spinel In2CdSe4 / PET-OMat-S (machine-learned potential) / atomic volume 27.7 Å^3/atom
Hf5CN4 (R-3m) / PET-MAD-S 1.6 (machine-learned potential) / atomic volume 11.8 Å^3/atom
Ta2W3NbC6 (Cm) / PET-OMat-S (machine-learned potential) / atomic volume 11.1 Å^3/atom
Ti2VCN2 (P-3m1) / PBE (remark: doubtful) / atomic volume 9.5 Å^3/atom